Calculated properties

LaSO [Cmce], N_S, 25% N substitution
functional: AM05
remark: doubtful: the moment doesn't fit the electron count, so bands are partly filled on this k-mesh
total magnetic moment per cell: 0.900 μB
largest on-site spin moment: 0.408 μB

Mo4S3Se3Te2 [P3m1], Sb_Mo (site 2 of 4), 8.33% Sb substitution
functional: optB88-vdW
remark: doubtful: the moment doesn't fit the electron count, so bands are partly filled on this k-mesh
total magnetic moment per cell: 0.638 μB
largest on-site spin moment: 0.250 μB

Sr2ZnMoO6 [I4/m], vanadium substituting for Mo, site fraction 1/4
functional: DFT (PBEsol)
remark: doubtful
total magnetic moment per cell: 0.951 μB

GeSi3O8 [C2], F_i^0, 24-atom simulation cell
functional: DFT (PBEsol)
total magnetic moment per cell: 1 μB
largest on-site spin moment: 0.284 μB

Mo4S2Se5Te [P3m1], Cl_Se (site 4 of 5), 20% Cl substitution
functional: DFT-LDA
remark: doubtful
total magnetic moment per cell: 0.086 μB
largest on-site spin moment: 0.065 μB

Sr2NiTeO6 [I4/m], Ba_Sr, site fraction 1/6
functional: DFT (PBEsol)
remark: not the ground state
total magnetic moment per cell: 5.999 μB
largest on-site spin moment: 1.545 μB

2H-copper indium oxide, v_Cu^0, 32-atom simulation cell
functional: DFT (PBEsol)
remark: doubtful
total magnetic moment per cell: 1.001 μB

Sr2LaFeO6 [R-3], K substituting for Sr, 1 in 6
functional: DFT (PBE)
total magnetic moment per cell: 9.991 μB
largest on-site spin moment: 2.415 μB

yttrium orthotantalate (YTaO4) [P21], H_O (site 2 of 4), site fraction 1/16
functional: DFT (PBE)
total magnetic moment per cell: 1 μB
largest on-site spin moment: 0.177 μB

In2GaAsSb2 [Pm], neutral In-on-As antisite (next to 2 Ga and 2 In), 24-atom cell
functional: rSCAN
remark: doubtful
total magnetic moment per cell: 0.362 μB
largest on-site spin moment: 0.026 μB

Mo2S3Te [P3m1], Mo_i^0, 24-atom simulation cell
functional: DFT-LDA
remark: doubtful: the moment doesn't fit the electron count, so bands are partly filled on this k-mesh
total magnetic moment per cell: 0.709 μB
largest on-site spin moment: 0.274 μB

In4Se3S [P3m1], Bi substituting for Se (site 1 of 3), 1 in 12
functional: PBE+D3(BJ)
remark: doubtful
total magnetic moment per cell: 0.346 μB
largest on-site spin moment: 0.083 μB

Al4GeO8 [C2/m], Zn_Al (4-fold site), 25% Zn substitution
functional: mBJ
total magnetic moment per cell: 1 μB
largest on-site spin moment: 0.727 μB

Ba2ZrSnO6 [P4/mmm], v_Ba^0, 30-atom simulation cell
functional: DFT (PBE)
remark: doubtful: the moment doesn't fit the electron count, so bands are partly filled on this k-mesh
total magnetic moment per cell: 1.21 μB
largest on-site spin moment: 0.112 μB

MgCdSn2O6 [R3], Au_Mg, site fraction 1/4
functional: DFT-LDA
total magnetic moment per cell: 1 μB
largest on-site spin moment: 0.483 μB

ZnCdAl4O8 [F-43m], neutral Al vacancy, 28-atom cell
functional: DFT-LDA
remark: doubtful
total magnetic moment per cell: 3 μB

Hf2TiVO8 [Pm], P_O (site 3 of 8), site fraction 1/16
functional: DFT (PBEsol)
total magnetic moment per cell: 1 μB
largest on-site spin moment: 0.614 μB

ScIn5N6 [R3], C_N (site 3 of 4), site fraction 1/12
functional: DFT (r2SCAN)
total magnetic moment per cell: 1 μB
largest on-site spin moment: 0.364 μB

TiCrC2 [R-3m], N_C, site fraction 1/14
functional: DFT (PBE)
remark: doubtful: the cells may be in different spin or electronic states, so their differences needn't come from the stated change
total magnetic moment per cell: 1.241 μB

zinc-blende GaP [F-43m], neutral Ga-on-P antisite, 32-atom cell
functional: PW91
remark: doubtful: the moment doesn't fit the electron count, so bands are partly filled on this k-mesh
total magnetic moment per cell: 0.889 μB
largest on-site spin moment: 0.105 μB

InGa3Al2N6 [P3m1], Cd_Al (site 2 of 2), site fraction 1/6
functional: DFT (PBEsol)
remark: doubtful
total magnetic moment per cell: 0.439 μB
largest on-site spin moment: 0.096 μB

InAlO3 [R32], N_O (next to 2 Al and 2 In), 16.7% N substitution
functional: BLYP
total magnetic moment per cell: 1 μB
largest on-site spin moment: 0.574 μB

YScIn2N4 [Pmmm], N_i^0, 32-atom simulation cell
functional: DFT (PBEsol)
total magnetic moment per cell: 1 μB
largest on-site spin moment: 0.151 μB

wurtzite AlN [P63mc], C substituting for N, 1 in 18
functional: rSCAN
total magnetic moment per cell: 1 μB
largest on-site spin moment: 0.312 μB